DFT results

r²SCAN+SOC run on intermetallic Ti3MoPt (Cmcm, no. 63), (001) surface plane, 4.4 Å film (remark: doubtful: it includes the strain energy of another functional's geometry) finished: surface energy per unit area = 2.2 J/m²